First-principles data

Formula & Method & Remark & Segregation energy relative to the most stable site in bulk Cu (negative = favourable) [eV] \\
\hline
Si grain boundary diffusion along the Σ9 (221)[1-10] symmetric tilt boundary in fcc Cu & r2SCAN meta-GGA & this method missed its lab check & -0.22 \\